Calculated properties

* Nb1 W3 (Cmmm), neutral W_Nb center, 36-atom host supercell, W-rich regime: r2SCAN E_f -0.17 eV
* K4 Sn1 Te4 (P-43m), neutral V_Sn center, 36-atom cell, chemical potentials of the pure elements: PET-OMat-S (machine-learned potential) E_f 3.01 eV
* Al7 As1 P6 (Cm), neutral V_Al center (site 4 of 7), 42-atom cell, chemical potentials of the pure elements: MACE-MPA-0 (machine-learned potential) E_f 3.48 eV
* Ge1 Si2 Sn1 (P-4m2), neutral Li_i center, 32-atom cell, chemical potentials of the pure elements: MACE-MPA-0 (machine-learned potential) E_f -0.23 eV